| Formula | System | Theory | Remark | Initial-state chemical shift of the In 1s binding energy from its mean in the defect-free film [eV] | In 1s binding energy shift in the initial-state approximation, relative to the same atom without the defect [eV] |
|---|---|---|---|---|---|
| underdense amorphous InGaZnO<sub>4</sub> of density 5.24 g/cm³ | In atom (bonded to 5 O; 3.67 Å from the defect) at interstitial H (charge -1; as H on metal; nearest metals Ga at 1.6 Å, Ga at 1.8 Å, Ga at 2.6 Å, Zn at 2.7 Å and Zn at 3.4 Å) | DFT-r2SCAN | not checked against measurements; a learned potential made the glass; usually not the lowest form at this charge; without the cell's charged background, about 0.2 eV higher per unit of positive charge; with the core hole its sign may differ | -0.20 | -0.16 |